DFT results

Task: estimate the DFT-r2SCAN result for Sc4Ni5Zn intermetallic (P4/mmm).
Answer: absorption cross section per particle volume (C_abs/V) for a small sphere immersed in water, 400 to 700 nm 19 μm²/μm³ and absorption cross section per particle volume (C_abs/V) for a small sphere immersed in water, 700 to 1350 nm 8.2 μm²/μm³

Task: estimate the DFT-r2SCAN result for PuNi3-type NdIr3.
Answer: absorption cross section per particle volume (C_abs/V) for a small sphere immersed in water, 400 to 700 nm 11 μm²/μm³ and absorption cross section per particle volume (C_abs/V) for a small sphere immersed in water, 700 to 1350 nm 3.1 μm²/μm³

Q: What does DFT-r2SCAN give for Sc4GeSeS2 (P2/m)?
A: The absorption cross section per particle volume (C_abs/V) for a small sphere immersed in water, 400 to 700 nm is 20 μm²/μm³ and the absorption cross section per particle volume (C_abs/V) for a small sphere immersed in water, 700 to 1350 nm is 14 μm²/μm³.

Task: estimate the r2SCAN+rVV10 result for LaYCu2Bi4 intermetallic (P4mm).
Answer: absorption cross section per particle volume (C_abs/V) for a small sphere immersed in water, 400 to 700 nm 13 μm²/μm³ and absorption cross section per particle volume (C_abs/V) for a small sphere immersed in water, 700 to 1350 nm 5.9 μm²/μm³

Task: estimate the DFT-r2SCAN result for ScNiPdGa intermetallic (F-43m).
Answer: absorption cross section per particle volume (C_abs/V) for a small sphere immersed in water, 400 to 700 nm 21 μm²/μm³ and absorption cross section per particle volume (C_abs/V) for a small sphere immersed in water, 700 to 1350 nm 6.4 μm²/μm³

Task: estimate the DFT-r2SCAN result for ErHg intermetallic (Pm-3m).
Answer: absorption cross section per particle volume (C_abs/V) for a small sphere immersed in water, 400 to 700 nm 16 μm²/μm³ and absorption cross section per particle volume (C_abs/V) for a small sphere immersed in water, 700 to 1350 nm 7.7 μm²/μm³

Q: What does DFT-r2SCAN give for Zr2RhPt intermetallic (Amm2)?
A: The absorption cross section per particle volume (C_abs/V) for a small sphere immersed in water, 400 to 700 nm is 13 μm²/μm³ and the absorption cross section per particle volume (C_abs/V) for a small sphere immersed in water, 700 to 1350 nm is 5.2 μm²/μm³.

Task: estimate the DFT-r2SCAN result for Ca2PtAuAl4 (Amm2).
Answer: absorption cross section per particle volume (C_abs/V) for a small sphere immersed in water, 400 to 700 nm 17 μm²/μm³ and absorption cross section per particle volume (C_abs/V) for a small sphere immersed in water, 700 to 1350 nm 7.4 μm²/μm³

Task: estimate the DFT-r2SCAN result for Ag6ZnGa8 intermetallic (R-3).
Answer: absorption cross section per particle volume (C_abs/V) for a small sphere immersed in water, 400 to 700 nm 8.6 μm²/μm³ and absorption cross section per particle volume (C_abs/V) for a small sphere immersed in water, 700 to 1350 nm 2.4 μm²/μm³

Task: estimate the DFT-r2SCAN result for the scandium zirconium indium oxide Sc2ZrInO (P4/mmm).
Answer: absorption cross section per particle volume (C_abs/V) for a small sphere immersed in water, 400 to 700 nm 16 μm²/μm³ and absorption cross section per particle volume (C_abs/V) for a small sphere immersed in water, 700 to 1350 nm 5.4 μm²/μm³

Q: What does DFT-r2SCAN give for Mg3Pd3In2 intermetallic (Immm)?
A: The absorption cross section per particle volume (C_abs/V) for a small sphere immersed in water, 400 to 700 nm is 19 μm²/μm³ and the absorption cross section per particle volume (C_abs/V) for a small sphere immersed in water, 700 to 1350 nm is 3.1 μm²/μm³.

Task: estimate the DFT-r2SCAN result for silver tellurate (Ag2TeO4) (Pbam).
Answer: absorption cross section per particle volume (C_abs/V) for a small sphere immersed in water, 400 to 700 nm 5.3 μm²/μm³ and absorption cross section per particle volume (C_abs/V) for a small sphere immersed in water, 700 to 1350 nm 2.7 μm²/μm³